DFT results

N-phase NaNbO3 | r2SCANh | magnetization M 0.00 μB per atom